Computed values

| Crystal | Space group | Method | m*_DOS (electrons) [m0] | CB effective density of states at 300 K [cm⁻³] | gap to the next-higher conduction band [eV] | Hole effective mass mp* [m0] | Hole density-of-states effective mass [m0] | Effective density of states for holes at T = 300 K [cm⁻³] |
|---|---|---|---|---|---|---|---|---|
| monoclinic InSr2SbO6 | C2/m, monoclinic | r²SCAN | 0.35 | 5.1e+18 | 3.77 | 2.0 | 4.5 | 2.4e+20 |
| orthorhombic CuYLa2Te5 | Cmc2_1, orthorhombic | r2SCAN+rVV10 | 0.45 | 7.6e+18 | 0.36 | 0.47 | 0.54 | 1e+19 |